Simulation summary

| crystal | space group | case | method | remark | result |
|---|---|---|---|---|---|
| titanium orthosilicate (TiSiO4) | #216 | at p = 6 GPa | r2SCAN meta-GGA | doubtful | hole mass (harmonic mean over directions) 1.635 m_e |
| GaSc3O6 | R-3 | at 6 GPa | DFT (PBE) | without LO-TO splitting | top optical phonon 663 cm-1 |